Calculated properties

## Hf<sub>3</sub>PdNiAuAl<sub>3</sub> [P3], Pd<sub>Hf</sub><sup>×</sup> center, relative to the pure elements, supercell of 27 atoms
r2SCAN+SOC results
remark: doubtful: it includes the strain energy of another functional's geometry
formation energy: 1.10 eV

## FePd<sub>3</sub> [I4/mmm], V<sub>Pd</sub><sup>×</sup> center (site 3 of 3), Pd-rich case, periodic cell with 32 atoms
DFT-HSE06 results
remark: doubtful: it includes the strain energy of another functional's geometry
formation energy: 1.49 eV

## In<sub>2</sub>Al<sub>2</sub>P<sub>3</sub>As [P3m1], V<sub>Al</sub><sup>×</sup> center (next to 1 As and 3 P), relative to the pure elements, supercell of 32 atoms
SOGGA results
remark: doubtful: it includes the strain energy of another functional's geometry
formation energy: 4.44 eV

## Ga5Al2Sb7 [R3m], neutral Ga-on-Sb antisite (site 1 of 7), 42-atom cell, from the pure elements
r2SCAN+rVV10 results
remark: doubtful
formation energy: 1.31 eV